Calculated properties

Within rigid-ion Morse (force field), Mg2Zn3O5 in R3m (-3% uniaxial strain along [0001]) is found to have an E_strain of 5.340 meV/atom and a longitudinal stress in uniaxial tension (+) or compression (−) of -4.620 GPa. CaGa4O7 in C2/c, monoclinic (-2% biaxial strain in the (001) plane) was studied in GFN1-xTB (tight binding), where its E_strain equals 5.132 meV/atom and its mean in-plane stress (negative in compression) equals -3.175 GPa. Sn2Al in I4/mmm, tetragonal (-4.5% uniaxial strain along [110]) was studied in SevenNet-l3i5 (machine-learned potential), where its E_strain equals 1.400 meV/atom and its longitudinal stress in uniaxial tension (+) or compression (−) equals -0.362 GPa. Within SevenNet-l3i5 (machine-learned potential), erbium niobate in I-4m2, tetragonal (+1% biaxial strain in the (001) plane) is found to have an E_strain of 2.249 meV/atom and a mean in-plane stress (negative in compression) of 2.410 GPa. α′-Ag3In (+1.6% biaxial strain in the (111) plane) was studied in r²SCAN+D4 (remark: doubtful), where its E_strain equals 2.275 meV/atom. chromium(II) iodide in P2_1, monoclinic (+4.5% biaxial strain in the (010) plane) was studied in PET-OMat-S+D3(BJ) (machine-learned potential), where its E_strain equals 21.23 meV/atom and its mean in-plane stress (negative in compression) equals 2.262 GPa. Within PBE+D2, LiMgAs in F-43m, cubic (+1.5% uniaxial strain along [001]) is found to have an E_strain of 1.058 meV/atom and a longitudinal stress in uniaxial tension (+) or compression (−) of 1.179 GPa. IrCo2Pt in I-4m2, tetragonal (+0.5% biaxial strain in the (100) plane) was studied in SevenNet-0 (machine-learned potential), where its E_strain equals 0.233 meV/atom and its mean in-plane stress (negative in compression) equals 0.548 GPa.